Ni3Al2F15 (Cm); r2SCAN+U (remark: the magnetic order is undecided); largest local moment: 2.28 μB; saturation magnetization: 0.05 T; energy of the lowest non-ferromagnetic order relative to the ferromagnetic state: -1 meV per magnetic atom
TlMnCrO4 (P2_1/m); r2SCAN+rVV10 (remark: the magnetic order is undecided); largest local moment: 2.55 μB; saturation magnetization: 0.37 T; energy of the lowest non-ferromagnetic order relative to the ferromagnetic state: -14 meV per magnetic atom
Rb2CuNiCl6 (Cmmm); r2SCAN+rVV10; largest local moment: 1.47 μB; saturation magnetization: 0.00 T; energy of the lowest non-ferromagnetic order relative to the ferromagnetic state: -47 meV per magnetic atom
KCo4O8 (P2_1/m); HSE06; largest local moment: 0.83 μB; saturation magnetization: 0.00 T